| Formula | System | Theory | Remark | Result |
|---|---|---|---|---|
| monoclinic HfO₂ | In-S pair (In_Hf–S_O), charge state +3, at the O site coordinated by 4 Hf at 2.14–2.25 Å | r2SCAN meta-GGA | - | Bader atomic charge at a single O site (distance to defect centre: 2.1 Å) -1.28 e; O Bader charge (mean of 3 atoms, 2.2 Å from defect centre) -1.30 e; O QTAIM charge (single atom, 2.7 Å from the defect centre, lower-valued of 2 site types there) -1.33 e; q_Bader(O) for one atom 2.7 Å from the defect center (higher of 2 distinct values at this distance) -1.25 e; Bader atomic charge at a single O site (distance to defect centre: 3.0 Å) -1.31 e; Bader atomic charge at a single Hf site (distance to defect centre: 3.1 Å) 2.64 e |
| baddeleyite (ZrO₂) | Ag-on-Zr substitution (Ag_Zr), charge +1, atom: O with 1 Ag at 2.00 Å and 2 Zr at 2.11 to 2.14 Å, 2.0 Å from the defect | r2SCAN meta-GGA | metastable, as the same atoms form a lower defect; the ground state's spin is unsure | ground-state q_Bader(O) -1.01 e |